crystal; method; remark; activation enthalpy at 298 K relative to the separated reactants on the singlet surface [kJ/mol]
gas-phase formation of BHBr2 and GeH3Br from BBr3 and GeH4 via ligand exchange; PBE0-D3(BJ)//ωB97X-D3(BJ); not checked against measurements; 75.4
gas-phase protolysis TaH3Cp2 + HCl → TaH2Cp2Cl + H2; r2SCAN-D4//ωB97X-D3(BJ); the same calculation in ωB97M-V missed its lab check on activation energies; 62.9
gas-phase reaction WOCl4 + CH3C(O)OH → WO(CH3C(O)O)Cl3 + HCl; PW6B95-D3(BJ)//ωB97X-D3(BJ); the same calculation in ωB97M-V missed its lab check on activation energies; -13.7
the gas-phase protolysis SnCl2 + CH3C(O)OH → Sn(CH3C(O)O)Cl + HCl; CCSD(T)//ωB97X-D3(BJ); "the same calculation in ωB97M-V missed its lab check on activation energies; its basis overbinds saddles with such heavy atoms, so the barrier is probably too low"; -4.6